Computed values

Compound & Symmetry & Method & Bulk modulus K [GPa] \\
\hline
Ag3CuTl4Te8 & P-4 & PET-OMat-S+D3(BJ) (machine-learned potential) & 39 \\
NbV2Pb6 & C222 & PET-OMat-S (machine-learned potential) & 40 \\